| Crystal | System | Method | Remark | Result |
|---|---|---|---|---|
| clean TiN(100) surface | reaction RuCpEt(CO)2 → Ru(C5H5)(CO)2* + Et* (RuCpEt(CO)2 = dicarbonyl(cyclopentadienyl)(ethyl)ruthenium) at a full inhibitor layer of butanethiol (bound by BuSH → C4H9S* + ½ H2; 5.6 per nm²), 1.78 nm² cell | optB88-vdW//r2SCAN+rVV10 | not checked against measurements; from a constrained structure, not a true saddle; the reference layer relaxed to a lower form | transition-state energy (relative to the separated reactants) 5.18 eV; shift of the transition-state energy by the inhibitor (inhibited less uninhibited surface, each at its best site) 5.47 eV |
| clean tungsten (110) surface | reaction Zr(NMe2)4 → C8H23N4Zr* + H* (by C-H scission; Zr(NMe2)4 = tetrakis(dimethylamido)zirconium) at a full inhibitor layer of aniline (bound by aniline → C6H6N* + ½ H2; 2.7 per nm²), 1.48 nm² cell | r2SCAN+rVV10 | not checked against measurements; an unconfirmed saddle | transition-state energy (relative to the separated reactants) 0.10 eV; activation barrier (from the adsorbed state) 1.12 eV; shift of the transition-state energy by the inhibitor (inhibited less uninhibited surface, each at its best site) 3.88 eV |
| a-HfO2 (6.7 OH/nm²) | reaction [C6H6N]* + GaCl3 → Cl* + [C6H6N]GaCl2 at a full inhibitor layer of aniline (bound by aniline + OH* → C6H6N* + H2O; 4.2 per nm²), less one molecule per cell,, 1.19 nm² cell | ωB97M-V//r2SCAN+rVV10 | not checked against measurements; from a constrained structure, not a true saddle; one patch of a glass that a learned potential made | transition-state energy (relative to the separated reactants) -0.74 eV; activation barrier (from the adsorbed state) 0.43 eV |
| methylated a-SiO2 (SiOCH model) with 2.8 Si-CH3 and 1.4 OH per nm² | reaction O-H* + SiH(NMe2)3 → O-SiH(NMe2)2* + HNMe2 (SiH(NMe2)3 = tris(dimethylamino)silane) at a full inhibitor layer of (dimethylamino)trimethylsilane (bound by SiMe3(NMe2) + H* → SiC3H9* + C2H7N; 0.7 per nm²), 1.45 nm² cell | ωB97M-V//r2SCAN+rVV10 | not checked against measurements; one patch of a glass that a learned potential made; the slab may have a lower form | transition-state energy (relative to the separated reactants) 1.15 eV; activation barrier (from the adsorbed state) 1.99 eV; shift of the transition-state energy by the inhibitor (inhibited less uninhibited surface, each at its best site) 1.55 eV; reaction energy (from the separated reactants to the adsorbed products) -0.71 eV; reaction energy (from the separated reactants to the separated products) -0.45 eV |
| clean ruthenium (0001) surface | reaction Hf(MeCp)2Me2 → C14H19Hf* + H* (by C-H scission; Hf(MeCp)2Me2 = dimethylbis(methylcyclopentadienyl)hafnium) at a full inhibitor layer of butanethiol (bound by BuSH → C4H9S* + ½ H2; 5.7 per nm²), 1.57 nm² cell | rev-vdW-DF2//r2SCAN+rVV10 | not checked against measurements; from a constrained structure, not a true saddle | transition-state energy (relative to the separated reactants) 5.71 eV; activation barrier (from the adsorbed state) 6.22 eV; shift of the transition-state energy by the inhibitor (inhibited less uninhibited surface, each at its best site) 7.81 eV |
| bare Cu(111) | reaction [C2H3O2]* + Hf(OiPr)4 → OiPr* + [C2H3O2]Hf(OiPr)3* (Hf(OiPr)4 = tetraisopropoxohafnium) at a full inhibitor layer of acetic acid (bound by AcOH → C2H3O2* + ½ H2; 6.7 per nm²), less one molecule per cell,, 1.48 nm² cell | optB88-vdW//r2SCAN+rVV10 | not checked against measurements; an unconfirmed saddle | transition-state energy (relative to the separated reactants) -0.26 eV; activation barrier (from the adsorbed state) 0.88 eV |